Computed values

ilmenite sodium bismuthate in #148, evaluated at temperature T = 300 K | r2SCAN | κ_lat (a axis) 6.5 W/mK | lattice thermal conductivity κl in the b direction 6.5 W/mK | lattice part of the thermal conductivity along c 2.4 W/mK
rock-salt ScSb in Fm-3m | HSE06 with spin–orbit coupling | intrinsic thermopower at 300 K -6 μV/K | intrinsic thermopower at 600 K -11 μV/K | intrinsic thermopower at 900 K -15 μV/K
trigonal InSb3F18 in #165 | r2SCAN+rVV10 | one-dimensional r.m.s. amplitude of vibration of indium atoms at 0 K 0.038 Å | one-dimensional r.m.s. amplitude of vibration of antimony atoms at 0 K 0.038 Å | one-dimensional r.m.s. amplitude of vibration of fluorine atoms at 0 K 0.068 Å
tetragonal BaSr11Al4O16F4 in #89 | r2SCAN | longitudinal piezoelectric e constant maximised over direction 0.00 C/m2 | longitudinal piezoelectric d constant maximised over direction 0.0 pC/N | largest piezoelectric shear constant d 0.5 pC/N | hydrostatic piezoelectric strain coefficient (magnitude) 0.0 pC/N | maximum longitudinal piezoelectric voltage coefficient 0.0 mV m/N | max. coupling kt² 0.0 %
orthorhombic RbFeF3 in #65 | r2SCAN+U and HSE06 | wavenumber of the most intense infrared band 412 cm^-1 | intensity of the strongest IR band 190 km/mol | IR intensity summed over all modes 1066 km/mol | highest LO frequency of the IR-active modes 496 cm^-1
rhombohedral Ca3Lu4O9 in #146, evaluated at temperature T = 300 K | r2SCAN | cutoff frequency for 50% of the phonon heat transport 52 cm^-1 | cutoff frequency for 90% of the phonon heat transport 101 cm^-1
orthorhombic LuAP in #62 | r2SCAN | one-dimensional r.m.s. amplitude of vibration of lutetium atoms at 0 K 0.029 Å | one-dimensional r.m.s. amplitude of vibration of aluminum atoms at 0 K 0.041 Å | one-dimensional r.m.s. amplitude of vibration of oxygen atoms at 0 K 0.050 Å
orthorhombic potassium calcium bromide in #62 | r2SCAN+rVV10 | constant-volume specific heat (Cv, 298 K) 0.380 J/(g K)
monoclinic Sr2Bi2O5 in #11, evaluated at temperature T = 300 K | r2SCAN | κph 3.2 W/mK | isotopically pure lattice thermal conductivity 3.2 W/mK | κL at 100 nm grain size 2.1 W/mK | lattice thermal diffusivity (D_lat) 1.7 mm²/s | ρc_v 1.87 MJ/(m³ K) | heat-capacity-weighted phonon–phonon linewidth in per cent of frequency 3.0
wurtzstannite copper zinc germanium sulfide | r2SCAN | conduction-band Fröhlich electron–phonon coupling constant 0.239 | binding energy of the electron polaron 8.8 meV | conduction-band polaron mass 0.21 m_e | hole Fröhlich parameter αh 0.478 | Eb (hole polaron) 18 meV | effective LO phonon energy ħω_LO 37 meV
tetragonal MnHfTiO6 in #102 | r2SCAN+U and HSE06 | wavenumber of the most intense infrared band 268 cm^-1 | intensity of the strongest IR band 4008 km/mol | IR intensity summed over all modes 15580 km/mol | highest LO frequency of the IR-active modes 789 cm^-1
monoclinic BaSc2F8 in #12, hole transport | r2SCAN with spin–orbit coupling (remark: The holes are so heavy that they may hop rather than move in bands, which the calculation assumes) | thermoelectric power at 900 K and a carrier density of 1e+18 cm⁻³ 846 μV/K | thermoelectric power at 900 K and a carrier density of 1e+19 cm⁻³ 648 μV/K | thermoelectric power at 900 K and a carrier density of 1e+20 cm⁻³ 449 μV/K | thermoelectric power at 900 K and a carrier density of 1e+21 cm⁻³ 247 μV/K
orthorhombic CdBeSe2 in #33 | r2SCAN | Ps 58.6 μC cm⁻² | upper limit of the energy barrier to polarisation reversal 206 meV atom⁻¹ | upper bound to the double-well depth of the polar distortion 206 meV atom⁻¹ | upper limit on the intrinsic ferroelectric switching field Esw 37.3 MV/cm | energy difference ΔE (non-polar reference minus polar structure) 206 meV atom⁻¹
Sb2Se2S in R-3m, electrons | HSE06 with spin–orbit coupling | thermoelectric power at 300 K and a carrier density of 1e+18 cm⁻³ -223 μV/K | thermoelectric power at 300 K and a carrier density of 1e+19 cm⁻³ -91 μV/K | thermoelectric power at 300 K and a carrier density of 1e+20 cm⁻³ -42 μV/K
orthorhombic BaGa2Se2S2 in #66, conduction electrons | HSE06 with spin–orbit coupling | peak τ-scaled power factor σS²/τ at 300 K 3.7 ×10¹⁰ W/(m K² s) | peak τ-scaled power factor σS²/τ at 600 K 12 ×10¹⁰ W/(m K² s) | peak τ-scaled power factor σS²/τ at 900 K 21 ×10¹⁰ W/(m K² s)
LaRh2O6 in P-31m, at 600 K | r2SCAN | κph 3.0 W/mK | isotopically pure lattice thermal conductivity 3.0 W/mK | κL at 100 nm grain size 2.7 W/mK | lattice thermal diffusivity (D_lat) 1.0 mm²/s | ρc_v 2.90 MJ/(m³ K) | heat-capacity-weighted phonon–phonon linewidth in per cent of frequency 3.2
monoclinic BiSb3Te6 in #8, evaluated at temperature T = 300 K | r2SCAN+rVV10 | phonon frequency at 50% of cumulative κ_lat (grain size 100 nm) 30 cm^-1 | phonon frequency at 90% of cumulative κ_lat (grain size 100 nm) 97 cm^-1
monoclinic NiSb(PO4)2 in #11 | r2SCAN+U (remark: has imaginary modes; may be too low, without LO-TO splitting) | maximum phonon frequency 1266 cm^-1
r-boron nitride, evaluated at temperature T = 600 K | r2SCAN+rVV10 | phonon frequency at 50% of cumulative κ_lat (grain size 100 nm) 611 cm^-1 | phonon frequency at 90% of cumulative κ_lat (grain size 100 nm) 899 cm^-1
hexagonal BaPt in #194 | r2SCAN | one-dimensional r.m.s. amplitude of vibration of barium atoms at 298 K 0.115 Å | one-dimensional r.m.s. amplitude of vibration of platinum atoms at 298 K 0.110 Å
tetragonal Y2Cu2O2SeS in #99 | r2SCAN | constant-volume specific heat (Cv, 298 K) 0.393 J/(g K)
hexagonal molybdenum sulfide selenide in #187 | r2SCAN+rVV10 and r2SCAN | square of the largest thickness-shear coupling factor k 0.0 % | highest transverse thin-film piezoelectric coefficient e31,f 0.01 C/m2 | (e31,f²/ε)_max 0 GPa
tetragonal silver lanthanum molybdate in #82 | HSE06 | high-frequency dielectric constant 4.11 | refractive index 2.03 | birefringence δ 0.024 | normal-incidence reflectance below the band gap 0.115 | electronic polarizability 20.3 Å³ per formula unit
orthorhombic SrCaSn2O6 in #31 | r2SCAN | root mean square displacement (RMSD) of Sr along the crystallographic a axis at 298 K 0.077 Å | b-axis RMS displacement of Sr at 298 K 0.079 Å | r.m.s. amplitude of thermal vibration of Sr along the c-axis at T = 298 K 0.077 Å | root mean square displacement (RMSD) of Ca along the crystallographic a axis at 298 K 0.091 Å | b-axis RMS displacement of Ca at 298 K 0.081 Å | r.m.s. amplitude of thermal vibration of Ca along the c-axis at T = 298 K 0.083 Å